Computed values

r2SCAN predicts that monoclinic YZrO3 (No. 5) (remark: signs depend on the cell's orientation) has a piezoelectric coefficient d34 of 8.9 pC/N and a piezoelectric coefficient d36 of 1.3 pC/N. HSE06 with spin–orbit coupling gives hole-type charge carriers in orthorhombic LiAg3O2 (No. 72) a Seebeck coefficient S at T = 600 K and doping concentration 1e+18 cm⁻³ of 623 μV/K, a Seebeck coefficient S at T = 600 K and doping concentration 1e+19 cm⁻³ of 426 μV/K, a Seebeck coefficient S at T = 600 K and doping concentration 1e+20 cm⁻³ of 245 μV/K and a Seebeck coefficient S at T = 600 K and doping concentration 1e+21 cm⁻³ of 117 μV/K. r2SCAN+rVV10 predicts that monoclinic Hg2Ge2As3P (No. 5) has a first moment of the normalized phonon density of states of 164 cm^-1, a Θ_D from the first moment of the phonon DOS of 315 K, a largest frequency gap in the phonon band structure of 39 cm^-1, a ZPE of 30.5 meV per atom and an isochoric specific heat capacity (298 K) of 0.232 J/(g K). r2SCAN predicts that hexagonal Ba5Re3O15Br (No. 185) has a strongest infrared line wavenumber of 698 cm^-1, a maximum IR mode intensity of 5236 km/mol, a total infrared absorption intensity of 14416 km/mol and a highest LO frequency of the IR-active modes of 945 cm^-1. r2SCAN predicts that monoclinic La2N2S (No. 15) (T = 600 K) has a cubic anharmonicity of the forces at classical thermal amplitudes as a percentage of the harmonic term of 22, a 4ph percentage of the scattering rate of heat-carrying modes of 12 and a coherence contribution to lattice thermal conductivity in percent of 14. r2SCAN+rVV10 predicts that ZnGa2Te3S (P1) (at 300 K) has an ω at 50% κ_ph accumulation of 36 cm^-1 and an ω at 90% κ_ph accumulation of 64 cm^-1. HSE06 with spin–orbit coupling predicts that hole-type charge carriers in tetragonal Ba8Bi4OF2 (No. 139) has a Seebeck coefficient S at T = 600 K and doping concentration 1e+18 cm⁻³ of 318 μV/K, a Seebeck coefficient S at T = 600 K and doping concentration 1e+19 cm⁻³ of 248 μV/K and a Seebeck coefficient S at T = 600 K and doping concentration 1e+20 cm⁻³ of 90 μV/K. r2SCAN+U and HSE06 predicts that tetragonal SrCrSi4O10 (No. 130) has an ε_inf of 2.57, an ε_ion of 3.15, a n of 1.60, a Δn of 0.013, an electronic zero-frequency reflectivity R(0) of 0.054 and an optical polarizability of 17.8 Å³ per formula unit.